Computed values

gas-phase reaction Nb(OEt)5 + H2 → NbH(OEt)4 + EtOH by transition-state theory on PBE0-D3(BJ) (remark: not checked against measurements; the saddle lies below the separated products) -> common logarithm of the pseudo-unimolecular rate constant in s⁻¹ at 200 °C with the co-reactant at 100 Pa -7.7, common logarithm of the pseudo-unimolecular rate constant in s⁻¹ at 300 °C with the co-reactant at 100 Pa -5.8, common logarithm of the pseudo-unimolecular rate constant in s⁻¹ at 400 °C with the co-reactant at 100 Pa -4.4
tungsten carbide (WC) (P6̄m2, #187), O bound to the W vacancy, O next to 5 W and 1 C, host C displaced off the lattice sites by PBEsol on rescaled r²SCAN geometries (remark: not checked against measurements) -> binding energy Eb between the vacancy and the O interstitial (zero-point vibrations omitted, positive if binding is favourable) 4.44 eV, vacancy trap binding energy for the oxygen interstitial (attraction positive, r2SCAN ZPVE included) 4.49 eV
bare monoclinic ZrO2(-111), C atom (in C5HF6O2; bonded to 3 F and C; one of 2 alike) of reacted hexafluoroacetylacetone (enol) (split into C5HF6O2 (on Zr) and H (on O)), coverage 0.75 per nm² by HSE06 ΔSCF on r²SCAN+rVV10 geometries (remark: not checked against measurements; other products may be lower) -> C 1s core-level shift (CLS) referenced to C in gas-phase hfacH bound to 3 F and C with bond lengths to heavy atoms of 1.34, 1.34, 1.34 and 1.52 Å -1.32 eV
amorphous Al₂O₃ with 7.2×10¹⁴ OH/cm², reaction [C2H3O2]* + WCl5 → Cl* + [C2H3O2]WCl4* at a full inhibitor layer of acetic acid (bound by AcOH + OH* → C2H3O2* + H2O; 5.4 per nm²), 1.11 nm² cell by rev-vdW-DF2//r²SCAN+rVV10 (remark: not checked against measurements; one patch of a glass that a learned potential made; other bonds change too; the reference layer relaxed to a lower form; the slab has a lower form) -> reaction energy to the adsorbed products, relative to the separated reactants -0.15 eV
cleavage of the Si–Br bond in the Si(SiH₃)₃–Br cluster model of halogen-etched silicon by HF₂⁻ in aqueous solution, 3 further explicit waters, etchant at 1 mol/L, associative path by ωB97M-V/SMD//B3LYP-D4 (remark: this method missed its lab check) -> electronic energy of the adduct intermediate relative to the separated reactants -84.9 kJ mol⁻¹, electronic energy of the post-reaction complex with respect to the separated reactants -98.4 kJ mol⁻¹
Si(SiH₃)₃–Br + HF reaction in water (Si–Br cleavage, cluster model of Si following a halogen etch), 3 further explicit waters, etchant at 1 mol/L, associative path by ωB97M-V/C-PCM//B3LYP-D4 (remark: this method missed its lab check; no saddle was found, so a constrained structure stands in for it) -> ΔG of TS2 vs. separated reactants (Si–Br cleavage, 25 °C) 37.0 kJ mol⁻¹
V_O–H complex with a single H in low-density a-InGaZnO₄ (density 5.24 g/cm³), mean over 3 sites with 2 In + 2 Zn around the site by HSE06 (remark: a learned potential made the glass; not checked against measurements) -> easiest single-hop barrier for conversion of metal-bound hydrogen to hydroxyl, charge state +1 1.50 eV, Ea,min of a single metal-to-metal H hop, q = +1 1.48 eV
clean (110) surface of tungsten, tricarbonyl(trimethylenemethane)ruthenium adsorbed on a full inhibitor layer of 3-hexyne (bound by hexyne → C6H9* + ½ H2; 3.4 per nm²), less one molecule per cell,, 1.48 nm² cell by optB88-vdW//r²SCAN+rVV10 (remark: not checked against measurements) -> energy of molecular adsorption, with negative values meaning bound -0.84 eV
the reaction CH3C(CH2)N* → CH3C(CH)N* + H* on Mo(321) by RPBE//rev-vdW-DF2 -> activation energy from the adsorbed reactant 0.46 eV
gas-phase reaction ZrCp2Me2 → ZrCpMe2 + Cp by a collision-limit estimate on ωB97M-V//PBE0-D3(BJ) (remark: not checked against measurements) -> upper bound on log10(k∞/s⁻¹) at 200 °C -25.4, upper bound on log10(k∞/s⁻¹) at 300 °C -17.2, upper bound on log10(k∞/s⁻¹) at 400 °C -11.4
Bi substituting for Se in free-standing monolayer 2H-MoSe₂ by r²SCAN+rVV10 (remark: a lower bound, as the guest's own compounds aren't counted; not checked against measurements) -> neutral defect formation energy under Mo-rich conditions, with μ_Bi referenced to solid Bi 1.28 eV, neutral defect formation energy under Se-rich conditions, with μ_Bi referenced to solid Bi 2.30 eV
bare MgO(100), etch step *OH + *OH → *O + H2O(g) (H2O forming from OH and a neighbouring OH; once the site has reacted with 2 HBr), 1.41 nm² cell by HSE06-D3(BJ)//r²SCAN+rVV10 (remark: not checked against measurements; a higher saddle may lie on the way; the initial surface may have a lower form; the saddle covers only a later part of the step; the saddle covers only part of the step) -> E(TS) − E(adsorbed products) 0.85 eV